First-principles data

formula, symmetry, method, result
Fr4RbBr5, Immm, r²SCAN+rVV10, shortest Rb–Br bond length 3.46 Å; shortest Fr–Br bond length 3.63 Å
PbAgK2F8, "P-1, no. 2", r²SCAN shifted to the HSE06 gap, direct optical absorption onset E_onset at 1 μm⁻¹ 3.68 eV; calculated E_onset − Eg 0.90 eV; direct optical absorption onset E_onset at 10 μm⁻¹ 5.00 eV; α_direct at λ = 589 nm 0.00 per μm; ideal PCE at 0.5 μm absorber thickness (direct transitions only) 0.2 %
Pt7MgSb2P2, "I4/mmm, no. 139", r²SCAN, ħω_p 4.11 eV; RMS Fermi velocity 5.07 ×10⁵ m/s; electrical resistivity times electron MFP 17.2 ×10⁻¹⁶ Ω m²; smallest intraband plasma frequency 3.29 eV; max. plasma freq. 4.47 eV; product of resistivity and electron mean free path along the most favourable axis 14.8 ×10⁻¹⁶ Ω m²
Ga2BaO4, "Cc, no. 9", r²SCAN+SOC, band gap Eg including spin-orbit coupling (r2SCAN) 3.57 eV
MnB4, Pnnm, r²SCAN, σ_abs/V for a small spherical nanoparticle in water at λ = 400–700 nm 7.9 μm²/μm³; σ_abs/V for a small spherical nanoparticle in water at λ = 700–1350 nm 4.1 μm²/μm³
AuAg2Pt, "R-3m, no. 166", r²SCAN, bulk modulus B0 154 GPa
FeNd3O6, "Cmc21, no. 36", r²SCAN+U, Curie point with 4f moments omitted 12 K; mean-field ordering temperature excluding 4f moments 18 K; Curie–Weiss temperature excluding 4f moments 18 K; spin wave (SW) bandwidth WSW 3.3 meV; spin stiffness D 7.3 meV Å²; exchange stiffness 0.10 pJ/m
Pd2Ni2TiZr2As4, "Pm, no. 6", r²SCAN, "resistivity × MFP, worst axis 152 ×10⁻¹⁶ Ω m²"
UTlNaS3, "P21/m, no. 11", r²SCAN+rVV10, magnitude of the spin contribution to the uranium magnetic moment in the presence of SOC 1.74 μ_B; net spin magnetic moment including spin–orbit interaction 1.88 μB per formula unit
Ga2MgSiAs4, "I-42m, no. 121", r²SCAN, V/N 23.1 Å3/atom
Pd2MnSc, "Fm-3m, no. 225", r²SCAN, on-site magnetic moment m_Sc -0.04 μ_B; on-site magnetic moment m_Mn 4.24 μ_B; on-site magnetic moment m_Pd 0.14 μ_B
U2KSe6, "Immm, no. 71", r²SCAN+rVV10, ħω_p 3.61 eV; RMS Fermi velocity 11.0 ×10⁵ m/s; electrical resistivity times electron MFP 42.9 ×10⁻¹⁶ Ω m²; smallest intraband plasma frequency 0.15 eV; max. plasma freq. 6.26 eV; product of resistivity and electron mean free path along the most favourable axis 14.3 ×10⁻¹⁶ Ω m²